crystal, space group, case, functional, calculated lowest direct band-gap energy E_dir [eV]
SrSnS2, "R-3m, #166", with the lattice vectors of SrPbS2, evGW0@r²SCAN, 2.166
In2Al5As4P3, "R3m, #160", -, HSE06, 1.948